* trigonal SrCaSi [P31m, no. 157], neutral interstitial nitrogen atom (N_i), calculated in a cell of 27 atoms: DFT (LDA) (remark: doubtful) total magnetic moment per cell 0.233 μ_B, largest on-site spin moment 0.009 μ_B